First-principles data

tetragonal ThCoBC in P4/nmm by r2SCAN → density 10.01 g/cm³, energy above competing phases -27 meV/atom, cohesive energy 6.58 eV/atom, states at Fermi level 0.21 per eV per atom
rhombohedral NiGeO3 in R-3, neutral Ge vacancy (V_Ge) by r2SCAN → change of the net moment by a vacancy 4 μB
triclinic CoTi7(CO3)16 in P-1 by HSEsol → theoretical band gap 1.0 eV
triclinic Al11O15N in P1, neutral O vacancy (V_O), O-rich by r2SCAN → formation energy 6.9 eV
tetragonal Cr8Hf7VF48 in I4/mmm by r2SCAN+U (remark: the magnetic order is undecided) → largest atomic moment 3.13 μB, magnetisation 0.03 T, size of the spin polarisation at Fermi level 18 %, lead of parallel spins over the best other order -5 meV per magnetic atom
cubic SrNb2O6 in Pm-3 by r2SCAN+rVV10 → formation energy -3.1 eV/atom
orthorhombic MgV2O5 in Cmcm by r2SCAN+rVV10 → density 3.43 g/cm³, energy above competing phases 54 meV/atom, cohesive energy 5.99 eV/atom
ε1-Cu3Ge in Pmmn by PBEsol → formation energy 0.0 eV/atom
orthorhombic Mg3Hf2Ni2 in Cmmm by r2SCAN → magnetic moment 0.0 μB/atom
ZrTiC2 in R-3m, (10-14) surface by r2SCAN → surface energy 1.7 J/m2
orthorhombic Sc2ZnN in Cmcm by r2SCAN → surface energy of the lowest termination of the easiest face 1.29 J/m², work function of the lowest termination of the easiest face 3.13 eV
monoclinic AgMgGaTe3 in Cm by DD-RSH-CAM with spin-orbit coupling → theoretical band gap 1.3 eV
LaPd2P2 in I4/mmm by r2SCAN → bulk modulus 132 GPa
Cs2Ga2Sb2O7 in P-3m1 by r2SCAN → formation energy -1.8 eV/atom
tetragonal CdIn2GeN4 in I-42m by r2SCAN → bulk modulus 150 GPa
orthorhombic Y3Ni6Zn5 in Immm, neutral Ni vacancy (V_Ni), Ni-rich by r2SCAN → formation energy 1.0 eV